Simulation summary

rVV10 run on InGaNSb [Cm, No. 8], 2D slab, 2 monolayers finished: density of electronic states g(E) within roughly 0.2 eV on either side of the Fermi level = 0.255 states/eV per atom
PBE+D3(BJ) run on Cu2STe [P4mm], sheet, 4 layers finished: density of electronic states g(E) within roughly 0.2 eV on either side of the Fermi level = 0.617 states/eV per atom
PBE run on TiSnS4 [P2/m, No. 10], 2D slab, 1L finished: density of electronic states g(E) within roughly 0.2 eV on either side of the Fermi level = 0.132 states/eV per atom
PBE run on CaGe, (001) slab, thickness t ≈ 8 Å finished: density of electronic states g(E) within roughly 0.2 eV on either side of the Fermi level = 0.467 states/eV per atom
r²SCAN+D3(BJ)-ATM run on HfTiGeSi3(100) surface [C2, No. 5], 4.3 Å thick film finished: density of electronic states g(E) within roughly 0.2 eV on either side of the Fermi level = 0.470 states/eV per atom
PBEsol run on FeB-type hafnium monosilicide(100) surface [Pnma, No. 62], 10.2 Å thick film finished: density of electronic states g(E) within roughly 0.2 eV on either side of the Fermi level = 0.546 states/eV per atom
LDA run on HfTeS2 [P21/m, No. 11], 2D slab, 2 monolayers finished: density of electronic states g(E) within roughly 0.2 eV on either side of the Fermi level = 0.143 states/eV per atom
PBE run on Al, (111) film, about 12 Å thick, with Sb for the outermost Al (remark: doubtful) finished: density of electronic states g(E) within roughly 0.2 eV on either side of the Fermi level = 0.412 states/eV per atom
rSCAN run on CsCl-type LiAg(110) surface [Pm-3m, No. 221], 11.2 Å thick film finished: density of electronic states g(E) within roughly 0.2 eV on either side of the Fermi level = 0.295 states/eV per atom
r²SCAN run on Zr3Al [Pm-3m], (111) surface, 7.6 Å film finished: density of electronic states g(E) within roughly 0.2 eV on either side of the Fermi level = 1.696 states/eV per atom
PBEsol run on niobium metal(110) surface [Im-3m, No. 229], 9.2 Å thick film finished: density of electronic states g(E) within roughly 0.2 eV on either side of the Fermi level = 1.265 states/eV per atom
PBE run on L12 hafnium trialuminide(111) surface, 11.7 Å thick film finished: density of electronic states g(E) within roughly 0.2 eV on either side of the Fermi level = 0.311 states/eV per atom
PBE run on TiTaAl4(010) surface [Amm2, No. 38], 7.9 Å thick film finished: density of electronic states g(E) within roughly 0.2 eV on either side of the Fermi level = 0.670 states/eV per atom
rev-vdW-DF2 run on 1T-chromium ditelluride, 2D slab, 4 monolayers finished: density of electronic states g(E) within roughly 0.2 eV on either side of the Fermi level = 0.551 states/eV per atom, spin polarisation near the Fermi level = 51.40 %, maximum spin magnetic moment on a single atom = 2.698 Bohr magnetons
PBE+rVV10L run on 1T-TiSe2 [P-3m1], sheet, 1 layer finished: density of electronic states g(E) within roughly 0.2 eV on either side of the Fermi level = 0.287 states/eV per atom
WC run on osbornite (titanium mononitride), (001) surface plane, 4.2 Å thick film finished: density of electronic states g(E) within roughly 0.2 eV on either side of the Fermi level = 0.526 states/eV per atom
r²SCAN run on PdSi [P213], (001) surface, 7.2 Å film finished: density of electronic states g(E) within roughly 0.2 eV on either side of the Fermi level = 0.303 states/eV per atom
optB86b-vdW run on CuZr2, (001) slab, thickness ~11 Å, Ti replacing the outermost Zr atoms finished: density of electronic states g(E) within roughly 0.2 eV on either side of the Fermi level = 1.035 states/eV per atom, spin polarisation near the Fermi level = 10.94 %, maximum spin magnetic moment on a single atom = 1.048 Bohr magnetons
PBEsol run on face-centered cubic palladium(001) surface, 7.7 Å thick film finished: density of electronic states g(E) within roughly 0.2 eV on either side of the Fermi level = 2.088 states/eV per atom
rev-vdW-DF2 run on TaWS3Se [C2/m, No. 12], 2D slab, 2 monolayers finished: density of electronic states g(E) within roughly 0.2 eV on either side of the Fermi level = 0.479 states/eV per atom
PBEsol run on copper(II) oxide(101) surface [P42/mmc, No. 131], 10.1 Å thick film finished: density of electronic states g(E) within roughly 0.2 eV on either side of the Fermi level = 0.601 states/eV per atom
r²SCAN run on δ-Pd2Al3(0001) surface, 10.4 Å thick film finished: density of electronic states g(E) within roughly 0.2 eV on either side of the Fermi level = 0.201 states/eV per atom
PBEsol run on Ga3AsBi2(010) surface [Imm2, No. 44], 6.5 Å thick film (remark: doubtful) finished: density of electronic states g(E) within roughly 0.2 eV on either side of the Fermi level = 0.133 states/eV per atom
r²SCAN+rVV10 run on TaPbSe2 [P-6m2, No. 187] finished: density of electronic states g(E) within roughly 0.2 eV on either side of the Fermi level = 0.386 states/eV per atom, mean Fermi speed = 5.505 10⁵ m/s